{"compound": "Ni(111) bonded to HfO2(100) (polar orthorhombic hafnia structure)", "experiment": "Ni on HfO2: Schottky barrier for electrons 3.4 eV (ALD film on (100) Si, internal photoemission)", "method": "r2SCAN+rVV10 with HSE06 band edges", "n-type Schottky barrier [eV]": 2.15}
{"compound": "bcc Mo(110)/trigonal CaMg2Sb2(0001) stack, coincidence cell 2", "method": "r2SCAN+rVV10 with HSE06 band edges", "remark": "this method failed a lab check: a barrier's change between two metals on one substrate", "n-type Schottky barrier [eV]": 0.0492, "p-type Schottky barrier [eV]": 1.13}
{"compound": "cubic VH2(111)/brownmillerite-type Ca2Al2O5(010) stack", "method": "r2SCAN+rVV10 with HSE06 band edges", "remark": "this method failed a lab check: a barrier's change between two metals on one substrate", "n-type Schottky barrier [eV]": 1.94, "p-type Schottky barrier [eV]": 3.35}
{"compound": "trigonal SiTe2(0001)/triclinic HfZrO4(101) [baddeleyite (-101)] stack, coincidence cell 3", "method": "r2SCAN+rVV10 with HSE06 band edges", "remark": "this method failed a lab check: a barrier's change between two metals on one substrate", "n-type Schottky barrier [eV]": 2.50, "p-type Schottky barrier [eV]": 2.86}
{"compound": "Au(001) bonded to Sb2O3(100) (valentinite type)", "method": "r2SCAN+rVV10 with HSE06 band edges", "n-type Schottky barrier [eV]": 1.53}
{"compound": "413 MAX phase AlTi4N3(0001)/orthorhombic Bi2TeO6(110) stack", "method": "r2SCAN+rVV10 with HSE06 band edges", "remark": "this method failed a lab check: a barrier's change between two metals on one substrate", "n-type Schottky barrier [eV]": 0.339, "p-type Schottky barrier [eV]": 2.63}
{"compound": "ML Sb2Te3 supported on Al(100)", "method": "r2SCAN+rVV10 with HSE06 band edges", "remark": "this method failed a lab check: a barrier's change between two contacts, against spectra", "n-type Schottky barrier [eV]": -0.165, "p-type Schottky barrier [eV]": 0.899}
{"compound": "tetragonal CoPt(001)/cubic ZnGa2O4(100) stack", "method": "r2SCAN+rVV10 with HSE06 band edges", "remark": "this method failed a lab check: a barrier's change between two metals on one substrate", "n-type Schottky barrier [eV]": 0.831, "p-type Schottky barrier [eV]": 3.59}
{"compound": "Ir(001) bonded to ZrO2(−111) (baddeleyite structure)", "method": "r2SCAN+rVV10 with HSE06 band edges", "n-type Schottky barrier [eV]": 2.20}
{"compound": "hexagonal ScTe(10-10)/trigonal CaMg2Bi2(0001) stack", "method": "r2SCAN+rVV10 with HSE06 band edges", "remark": "this method failed a lab check: a barrier's change between two metals on one substrate", "n-type Schottky barrier [eV]": 0.648}
{"compound": "In on Ga2AsSb(001)", "method": "r2SCAN with HSE06 band edges", "remark": "this method failed a lab check: a barrier's change between two contacts on one III–V crystal; this method failed a lab check: a barrier's change between two nitrides or other such compounds on Si or Ge", "n-type Schottky barrier [eV]": 0.274, "p-type Schottky barrier [eV]": 0.138}
{"compound": "TaN(10-10) (P-62m)/hexagonal Al5C3N(0001) stack", "method": "r2SCAN+rVV10 with HSE06 band edges", "remark": "this method failed a lab check: a barrier's change between two metals on one substrate", "n-type Schottky barrier [eV]": 0.557, "p-type Schottky barrier [eV]": 1.74}
{"compound": "hexagonal Ti2AlC(0001)/cubic InP(110) stack, coincidence cell 3", "method": "r2SCAN+rVV10 with HSE06 band edges", "remark": "this method failed a lab check: a barrier's change between two metals on one substrate", "n-type Schottky barrier [eV]": 0.135, "p-type Schottky barrier [eV]": 1.25}
{"compound": "ML WSe2 supported on Nb(100)", "method": "r2SCAN+rVV10 with HSE06 band edges", "remark": "this method failed a lab check: a barrier's change between two contacts, against spectra", "n-type Schottky barrier [eV]": 0.589, "p-type Schottky barrier [eV]": 1.16}
{"compound": "Fm-3m Cu(111) on Fd-3m Ag2MoO4(110)", "method": "r2SCAN+rVV10 with HSE06 band edges", "remark": "this method failed a lab check: a barrier's change between two metals on one substrate", "n-type Schottky barrier [eV]": 1.63, "p-type Schottky barrier [eV]": 1.86}
{"compound": "Cmcm CaTi2O4(001) on Fm-3m MgO(100)", "method": "r2SCAN+rVV10 with HSE06 band edges", "remark": "this method failed a lab check: a barrier's change between two metals on one substrate", "n-type Schottky barrier [eV]": 2.24, "p-type Schottky barrier [eV]": 4.46}
{"compound": "Cmcm VB(010) on Fm-3m CaF2(110), fit 3", "method": "r2SCAN+rVV10 with HSE06 band edges", "remark": "this method failed a lab check: a barrier's change between two metals on one substrate", "n-type Schottky barrier [eV]": 2.31, "p-type Schottky barrier [eV]": 7.19}
{"compound": "ML PtTe2 supported on Nb2CS2", "method": "r2SCAN+rVV10 with HSE06 band edges", "remark": "this method failed a lab check: a barrier's change between two contacts, against spectra", "n-type Schottky barrier [eV]": 1.01, "p-type Schottky barrier [eV]": -0.360}
{"compound": "Ba on SiGe(001)", "method": "r2SCAN with HSE06 band edges", "n-type Schottky barrier [eV]": 0.507, "p-type Schottky barrier [eV]": 0.528}
{"compound": "Im-3m Ta(110) on I-42m Zr3GeO8(101), fit 2", "method": "r2SCAN+rVV10 with HSE06 band edges", "remark": "this method failed a lab check: a barrier's change between two metals on one substrate", "n-type Schottky barrier [eV]": 1.33, "p-type Schottky barrier [eV]": 4.38}
{"compound": "trigonal Co2AlSi2(01-11)/rock-salt MgO(100) stack", "method": "r2SCAN+rVV10 with HSE06 band edges", "remark": "this method failed a lab check: a barrier's change between two metals on one substrate", "n-type Schottky barrier [eV]": 2.74, "p-type Schottky barrier [eV]": 3.95}
{"compound": "P63/mmc Mg(0001) on R-3m RbTmO2(10-14)", "method": "r2SCAN+rVV10 with HSE06 band edges", "remark": "this method failed a lab check: a barrier's change between two metals on one substrate; 4f levels left out", "n-type Schottky barrier [eV]": 1.39, "p-type Schottky barrier [eV]": 3.73}
{"compound": "hexagonal Ti(0001)/tetragonal CuBSe2(101) stack, coincidence cell 3", "method": "r2SCAN+rVV10 with HSE06 band edges", "remark": "this method failed a lab check: a barrier's change between two metals on one substrate", "n-type Schottky barrier [eV]": 1.31, "p-type Schottky barrier [eV]": 1.03}
{"compound": "hexagonal Ti(10-10)/orthorhombic BeSiN2(010) stack, coincidence cell 3", "method": "r2SCAN+rVV10 with HSE06 band edges", "remark": "this method failed a lab check: a barrier's change between two metals on one substrate", "n-type Schottky barrier [eV]": 2.77, "p-type Schottky barrier [eV]": 3.73}
{"compound": "fcc Pt(111)/hexagonal InN(0001)A stack", "method": "r2SCAN+rVV10 with HSE06 band edges", "remark": "this method failed a lab check: a barrier's change between two metals on one substrate", "n-type Schottky barrier [eV]": -0.197, "p-type Schottky barrier [eV]": 0.881}
{"compound": "Fm-3m LaS(100) on P-4m2 AlGaAs2(100) [zincblende (110)]", "method": "r2SCAN+rVV10 with HSE06 band edges", "remark": "this method failed a lab check: a barrier's change between two metals on one substrate", "n-type Schottky barrier [eV]": 0.987, "p-type Schottky barrier [eV]": 0.763}
{"compound": "cubic Co2MnSi(111)/cubic C(111) stack", "method": "r2SCAN+rVV10 with HSE06 band edges", "remark": "this method failed a lab check: a barrier's change between two metals on one substrate", "n-type Schottky barrier [eV]": 4.01, "p-type Schottky barrier [eV]": 1.29}
{"compound": "cubic YSe(100)/wurtz-stannite Cu2ZnSiS4(010) stack", "method": "r2SCAN+rVV10 with HSE06 band edges", "remark": "this method failed a lab check: a barrier's change between two metals on one substrate", "n-type Schottky barrier [eV]": 0.453, "p-type Schottky barrier [eV]": 2.25}
{"compound": "CsCl-type NdZn(111)/cubic K2O(111) stack", "method": "r2SCAN+rVV10 with HSE06 band edges", "remark": "this method failed a lab check: a barrier's change between two metals on one substrate; 4f levels left out", "n-type Schottky barrier [eV]": 0.912, "p-type Schottky barrier [eV]": 2.30}
{"compound": "monolayer α-In2Se3 (octahedral In down) on TiTe2", "method": "r2SCAN+rVV10 with HSE06 band edges", "remark": "this method failed a lab check: a barrier's change between two contacts, against spectra", "n-type Schottky barrier [eV]": -0.102, "p-type Schottky barrier [eV]": 1.64}
{"compound": "monolayer GaS on Pt(111)", "method": "r2SCAN+rVV10 with HSE06 band edges", "remark": "this method failed a lab check: a barrier's change between two contacts, against spectra", "n-type Schottky barrier [eV]": 1.10, "p-type Schottky barrier [eV]": 2.17}
{"compound": "fcc Pd(100)/cubic CaS(100) stack", "method": "r2SCAN+rVV10 with HSE06 band edges", "remark": "this method failed a lab check: a barrier's change between two metals on one substrate", "n-type Schottky barrier [eV]": 1.32, "p-type Schottky barrier [eV]": 2.07}